Simulation summary

| crystal | space group | functional | computed band gap [eV] | experiment |
|---|---|---|---|---|
| BaSrSn₂N₄ | I4̄, no. 82 | HSE | 2.27 | - |
| stannite Cu₂CdGeSe₄ | - | HSE | 0.88 | band gap 1.2 eV (α, stannite type) |
| BaVS₃ | Cmc2₁, no. 36 | r2SCAN+rVV10 | 0.41 | - |
| LiSrF₃ | R3̄c, no. 167 | PBE0 | 10.47 | - |